| Crystal | Space group | System | Method | Remark | Result |
|---|---|---|---|---|---|
| amorphous In-Ga oxide (In:Ga = 3:1) | - | O atom (bonded to 2 In and 1 Ga; 3.28 Å from the defect) at an O vacancy (charge 0; the missing O was bonded to 4 In; nearest metals In at 1.8 Å, In at 2.2 Å, In at 2.3 Å, In at 2.4 Å and Ga at 3.6 Å) | r²SCAN | such values missed their lab check; a learned potential made the glass | quadrupole coupling C_Q of ¹⁷O 4.56 MHz; field-gradient asymmetry η 0.80 |
| amorphous Si3N4 surface with 4.3 NH2 nm⁻² and 4.3 NH nm⁻² | - | tetraisopropoxohafnium adsorbed on a full inhibitor layer of acetic acid (bound by AcOH + NH2* → C2H3O2* + NH3; 4.3 per nm²), cell footprint 1.16 nm² | transition-state theory on r2SCAN+rVV10 | not checked against measurements; crowded by its periodic images; one patch of a glass that a learned potential made; the slab has a lower form; with estimated vibrations | log10 of the rate constant of molecular desorption in s⁻¹ (150 °C) 10.6 |
| V_O+NH near the interface of amorphous HfO2 on amorphous In2O3 | - | distance from interface 1 into the amorphous HfO2: 1.0 Å | HSE06 | one site in one model; the passivant doesn't stay bonded at the defect; its depth differs with its charge; this method missed its lab check | isotropic N-14 hyperfine coupling of the atom with the most spin (charge state +3) 30.9 MHz |
| C2H4 adsorbed on Ru(10-15) | - | - | detailed balance with unit sticking on rev-vdW-DF2 | this method missed its lab check on binding energies | log10 of the desorption rate constant in s⁻¹ (200 °C) -2.2; log10 of the desorption rate constant in s⁻¹ (300 °C) 1.0; log10 of the desorption rate constant in s⁻¹ (400 °C) 3.3 |
| an isolated pair of neutral Ca and Ti atoms | - | lowest electronic state found, head-on collision, by centre-of-mass energy | scalar-relativistic ωB97M-V | not checked against measurements | distance of closest approach (at 1 eV) 2.364 Å; distance of closest approach (at 3 eV) 1.881 Å; distance of closest approach (at 10 eV) 1.529 Å; distance of closest approach (at 30 eV) 1.248 Å; distance of closest approach (at 100 eV) 0.946 Å; distance of closest approach (at 300 eV) 0.712 Å |
| NH2 adspecies on the Al termination of Al3Ti(110) | - | - | rev-vdW-DF2 | - | shortest bond from adsorbate N to surface Al 1.98 Å; N-H bond length within the adsorbate 1.03 Å |
| monoclinic HfO2 | - | manganese substituting for hafnium, ground-state configuration in each charge state | DD-r2SCAN | not checked against measurements | transition level above valence band (-1/-2) 3.21 eV; pressure coefficient of the transition level's height above the valence band (-1/-2) 33 meV/GPa; pressure coefficient of the transition level's depth below the conduction band (-1/-2) -25 meV/GPa |
| zincblende GaSb | - | aluminum substituting for gallium, neutral charge state | r²SCAN | - | distance from Al to Sb (the 4 nearest Sb) 2.67 Å; stretching force constant between Al and Sb (the 4 nearest Sb) 5.3 eV/Å² |
| α-AlF3(01-12) plus one AlF3 unit | - | ligand transfer F* + HCOOH → HCOO* + HF, which hands HCOO to the added Al atom (originally bonded to 5 F), simulation cell with a 1.92 nm² cross-section parallel to the surface | rev-vdW-DF2//r2SCAN+rVV10 | r2SCAN+rVV10 missed its lab check on barriers; a higher saddle may lie on the way; a lower path may exist; the barrier may be largely the molecule's release from another site | activation barrier (from the adsorbed state) 2.03 eV; transition-state energy (relative to the separated reactants) 0.15 eV; reverse barrier (from the adsorbed products) 1.00 eV |
| gaseous InH3⁻ | - | doublet, anion of: indium trihydride | ωB97X-D3(BJ) | - | Hirshfeld charge on the In atom -0.29 e; Hirshfeld charge on each H atom -0.24 e; Hirshfeld spin population on the In atom 0.85; Hirshfeld spin population on each H atom 0.05 |
| oxygen interstitial in the subsurface region of C54-TiSi2(111) (Si-terminated) | - | axes a < b < c, 1.5 O atoms/nm², most stable site 2.15 to 4.3 Å deep | RPBE on rescaled rev-vdW-DF2 geometries | the same calculation in rev-vdW-DF2 missed its lab check on pure metals; the clean surface is partly reconstructed | absorption energy (O taken from gaseous H2O minus H2, negative if exothermic) 1.27 eV; energy relative to O on the surface 2.09 eV |
| amorphous indium gallium zinc oxide with an atomic ratio of In:Ga:Zn = 3:1:2 | - | Zn atom (neighbours O at 1.87, 1.92, 2.00 and 2.02 Å; nearest metal Zn at 2.86 Å; 2.52 Å from the defect) at interstitial H (charge +1; as a hydroxyl; nearest metals Zn at 2.5 Å, In at 2.5 Å, Zn at 2.7 Å, In at 2.8 Å and Ga at 3.5 Å) | HSE06 on r2SCAN geometries | such values missed their lab check; a learned potential made the glass; includes a lasting rearrangement of the glass | quadrupole coupling C_Q of ⁶⁷Zn -26.2 MHz; field-gradient asymmetry η 0.62 |
| elementary step Ir(CH2CHCH2)* + O* → Ir(CH2CCH2)* + OH* on Ir(211) | - | - | rev-vdW-DF2 | this method missed its lab check | activation barrier from the separately adsorbed reactants 1.69 eV |
| amorphous SiO2 film surface with an areal OH density of 4.1/nm² | - | reaction [C4H10O2Si]H* + MoCl5 → [C4H10O2Si]MoCl4* + HCl at a full inhibitor layer of butyltrihydroxysilane (bound by Si(nBu)(OH)3 + H* → SiC4H11O2* + H2O; 2.8 per nm²), cell footprint 1.45 nm² | optB88-vdW//r2SCAN+rVV10 | not checked against measurements; one patch of a glass that a learned potential made; the slab has a lower form | reaction energy (from the separated reactants to the adsorbed products) -0.75 eV |
| the gas-phase dissociative ionization e⁻ + Ni(dmamp) → Ni⁺ + dmamp + 2 e⁻ | - | dmamp: 1-dimethylamino-2-methyl-2-propoxo | B2GP-PLYP-D3(BJ)//ωB97X-D3(BJ) | not checked against measurements; the double hybrid and the other functionals disagree; spin-contaminated; an electronic state is unsure | thermochemical threshold energy at 0 K 10.44 eV |
| Nb2N | P-31m, trigonal | - | r²SCAN | - | mean Bader charge of Nb 0.89 e; mean Bader charge of N -1.78 e |
| rutile SnO2 | P42/mnm | vanadium (V, which isn't a vacancy) on Sn's site | r2SCAN with HSE06 band edges | this method missed its lab check on levels | zero phonon line (hole capture at charge 0) 1.68 eV; relaxation energy (hole capture at charge 0) 0.69 eV; mean phonon energy (hole capture at charge 0) 71 meV; lower bound on the Huang Rhys factor (hole capture at charge 0) 9.7; classical barrier to nonradiative capture (hole capture at charge 0) 0.35 eV; emission width at 300 K (hole capture at charge 0) 0.56 eV |
| theta-Al2O3 | C2/m, monoclinic | diffusion of aluminum-site germanium via aluminum vacancies, path: the lowest for long-range travel along one line, charge -2 | r²SCAN | not checked against measurements | lowest principal value of the saddle's elastic dipole less the ground state's orientation average (positive if it expands the crystal) -7.8 eV; middle principal value of the saddle's elastic dipole less the ground state's orientation average (positive if it expands the crystal) -4.6 eV; highest principal value of the saddle's elastic dipole less the ground state's orientation average (positive if it expands the crystal) 7.3 eV |
| Al | Fm-3m, cubic | defect pair of interstitial hydrogen and off-center fluorine substituting for aluminum, supercell of 108 sites, d(F–H) = 2.56 Å, no host neighbors in common, CN(F–Al) = 3, CN(H–Al) = 3 | r²SCAN | - | change in the relaxation volume on pairing -1.8 Å³; largest displacement of a host atom 0.18 Å; Bader charge of F -1.04 e; shortest F-Al distance 1.95 Å; displacement of F off the lattice site 1.56 Å; Bader charge of H -0.97 e |
| zinc-blende GaP | F-43m | Si on Ga's site, charge +1 | r²SCAN | - | Bader charge of P (mean over 4 atoms 2.3 Å from the defect's centre) -1.03 e; Bader charge of Ga (mean over 11 atoms 3.9 Å from the defect's centre) 0.80 e |
| amorphous indium gallium zinc oxide with an atomic ratio of In:Ga:Zn = 4:1:1 | - | Ga atom (neighbours O at 1.87, 1.90 and 2.00 Å; H at 1.58 Å; nearest metal In at 3.05 Å; 1.58 Å from the defect) at an O vacancy holding one H (charge +1; as H on metal; the missing O was bonded to 1 In and 2 Ga; nearest metals Ga at 1.8 Å, In at 2.3 Å, Ga at 2.7 Å, In at 3.6 Å and In at 3.6 Å) | HSE06 on r2SCAN geometries | such values missed their lab check; a learned potential made the glass | quadrupole coupling C_Q of ⁷¹Ga 29.7 MHz; field-gradient asymmetry η 0.40 |
| gas-phase reaction cyclo[C(CH2CH3)CH2CH2CHCHCH] → cyclo[C(CHCH3)CH2CHCHCHCH] + H2 | - | - | r2SCAN-D4//PBE0-D3(BJ) | not checked against measurements | reaction enthalpy at 298 K 97.7 kJ/mol |
| isolated slab of 8 cation layers cleaved from bulk rutile GeO2 (P42/mnm) along the (100) plane | - | before adsorption | one-shot HSE06 on r2SCAN+rVV10 orbitals and geometries | not checked against measurements | surface energy (mean of both faces) 1.0 J/m2; energy relative to the bulk rutile (P42/mnm) phase 205.8 meV per cation |
| perovskite-structured SrTiO3 | - | (110) film clamped to the lattice of SrMoO3, space group Cc, pseudocubic axes a ≤ b | LDA | not checked against measurements; omits the quantum motion that keeps real SrTiO3 non-polar | mean polar displacement of Ti along a 0.022 Å; mean polar displacement of Ti along b 0.024 Å; mean polar displacement of Ti along c 0.093 Å |
| amorphous InGaZnO4 of low density (5.53 g/cm³) | - | H atom (neighbours Ga at 1.64 Å (which has 3 O), In at 2.11 Å (5 O); nearest O at 2.73 and 2.76 Å) at an O vacancy holding two H (charge 0; as two H on metals; the missing O was bonded to 3 In and 1 Ga; nearest metals Ga at 1.9 Å, In at 2.3 Å, In at 2.4 Å, In at 2.8 Å and In at 3.6 Å) | LAK on r2SCAN geometries | such values missed their lab check, which had only other elements; a learned potential made the glass; includes a lasting rearrangement of the glass | quadrupole coupling C_Q of ²H 0.065 MHz; field-gradient asymmetry η 0.32 |
| the aqueous equilibrium [Co(C6H5N3)(H2O)5]²⁺ ⇌ [Co(C6H4N3)(H2O)5]⁺ + H⁺ | - | ligand, in any protonation state: benzotriazole | ωB97M-V/SMD//B3LYP-D4 with no outer waters and a literature proton hydration energy | this method missed its lab check; the method's mean absolute error on like measurements is 4.1 log units | pKa at 25 °C 4.4; standard Gibbs energy of reaction at 25 °C 24.9 kJ/mol |
| zincblende AlAs | - | ruthenium substituting for aluminum, q = +1, defect density 1×10²⁰ cm⁻³, without phonon-carrier scattering | HSE06 (partly with r2SCAN force constants) + T-matrix and Boltzmann transport | the same calculation in r2SCAN missed its lab check on dopants that give free carriers | lattice thermal conductivity at 300 K (with only the defect's mass change) 46.9 W/(m K) |
| the reaction Nb(N(CH3)2)2* → Nb(N(CH3)2)* + N(CH3)2* on Si-terminated NbSi2(10-12) | - | - | rev-vdW-DF2 | this method puts whole depositions too far uphill | reaction energy (each species adsorbed separately) -0.22 eV |
| W | Im-3m, cubic | He interstitial at the 1/2⟨111⟩ 71° mixed dislocation, b = 1/2⟨111⟩, line direction ⟨111⟩, slip plane (110), defect spacing of 8.2 Å along the line | PBEsol | - | distance from He to its nearest atom (in the bulk) 1.88 Å; Löwdin charge of He (in the bulk) 0.25 e |
| Si2ON2 | Cmc21 | Er on Si's site | HSE06 | not checked against measurements | zero phonon line (electron capture at charge 0) 5.64 eV; relaxation energy (electron capture at charge 0) 1.39 eV; mean phonon energy (electron capture at charge 0) 78 meV; classical barrier to nonradiative capture (electron capture at charge 0) 3.26 eV; emission peak if radiative (electron capture at charge 0) 4.25 eV; emission width at 300 K (electron capture at charge 0) 0.81 eV |
| cubic GaAs | - | silver substituting for gallium, q = -2, defect density 1×10²⁰ cm⁻³, without phonon-carrier scattering | r2SCAN + T-matrix and Boltzmann transport | this method missed its lab check on dopants that give free carriers; the defect's scattering is probably a little low | mean phonon-defect scattering rate (0.5 THz) 0.035 ns⁻¹; mean phonon-defect scattering rate (1 THz) 1.1 ns⁻¹; mean phonon-defect scattering rate (1.5 THz) 100 ns⁻¹; mean phonon-defect scattering rate (2 THz) 62 ns⁻¹; mean phonon-defect scattering rate (3 THz) 60 ns⁻¹; mean phonon-defect scattering rate (4 THz) 5.3 ns⁻¹ |
| clean TiN(100) surface | - | WCl5 adsorbed on a full inhibitor layer of aniline (bound by aniline → C6H6N* + ½ H2; 4.5 per nm²), at a gas pressure of 10 Pa, in a 1.78 nm² simulation cell | transition-state theory on optB88-vdW//r2SCAN+rVV10 | not checked against measurements; its electronic state is in doubt; the adsorbed precursor is ionized, so this holds only at about one per cell; with estimated vibrations | log10 of the equilibrium fractional coverage by the intact molecule, ignoring reactions (400 °C) -7.4 |